Calculated properties

Crystal & Case & Theory & Result \\
\hline
gas-phase reaction ZnCl$_2$ + H$_2$O$_2$ → Zn(OOH)Cl + HCl & - & ωB97X-D3(BJ) & length of the new zinc–oxygen bond in the first reaction product 1.80 Å; Mayer bond order of the new Zn-O bond in the first product 0.96; Hirshfeld stockholder charge on the first product's zinc atom 0.61 e; new H–Cl bond length in the second product 1.28 Å; MBO(H–Cl) for the new bond in the second product 0.99 \\
second transition state in the aqueous cleavage of the Zn-O bond of Zn(OH)(H2O)2-OGa(OH)2(H2O) (a cluster model of an oxide of In, Ga, Zn or Sn, such as IGZO or ITO) by F⁻ & 3 further explicit waters, etchant at 1 mol/L, a path on which the metal first binds the new group; at this point: Zn-O breaks & B3LYP-D4/C-PCM & Zn–O_LG distance (LG: leaving group) 2.919 Å; imag. freq. (abs. value) 72 cm⁻¹ \\